Calculated properties

TiYP (I4/mmm, tetragonal) / r²SCAN (remark: the magnetic order is undecided) / net spin moment: 0.1 μB/atom
lacunar spinel V₄AlS₈ (F4̄3m, cubic) / r²SCAN / ΔHf: -1.2 eV atom⁻¹
ScNaGe₂O₆ pyroxene / r²SCAN / net spin moment: 0.0 μB/atom
half-Heusler PtMgSb / GGA-PBEsol / mean atomic volume: 21 A^3/atom